We ran r2SCAN+rVV10 on the reaction SiH4(g) → SiH3* + H* (dissociative adsorption; SiH3 goes to the P atom and H to the Ga atom) at the two atoms of one dimer (bare Ga and bare P) on clean mixed-dimer GaP(001)-(2×4) surface (slab model with a 2.36 nm² lateral cell) and found that its d(Si–P) at the TS (bond formed) is 2.52 Å, its d(H–Ga) at the TS (bond formed) is 1.70 Å, its transition-state interatomic distance of the Si–H bond broken in the reaction is 1.73 Å and its lower bound on the imaginary frequency of the transition state is 310 1/cm.